Compound & Symmetry & Theory & Result & experiment \\
\hline
Ga2Te3 & P61 & HSE06 & ρ 5.381 g/cm3; mean NN distance 2.601 angstrom; unit-cell edge length a 7.344 angstrom; length of lattice vector c 20.70 angstrom; mean first-shell distance at the Te site 2.646 angstrom & Ga2Te3 (sphalerite, F-43m): density = 5.75 g/cm³ \\
CoZrLiSi & F-43m & PBEsol & ρ 5.926 g/cm3; mean NN distance 2.564 angstrom; unit-cell edge length a 5.921 angstrom; average of the 8 shortest interatomic distances from the Co site 2.564 angstrom & - \\